Task: estimate the LAK on r²SCAN geometries result for an O atom (bonded to 2 In and 1 Ga; 3.59 Å from the defect) at an O vacancy holding one H (charge +1; as H on metal; the missing O was bonded to 2 Ga and 2 Zn; nearest metals Zn at 1.7 Å, Ga at 1.7 Å, Ga at 2.3 Å, Zn at 2.6 Å and Zn at 3.6 Å) in non-crystalline InGaZnO4 (remark: such values missed their lab check; a learned potential made the glass).
Answer: ¹⁷O quadrupolar coupling constant C_Q 3.02 MHz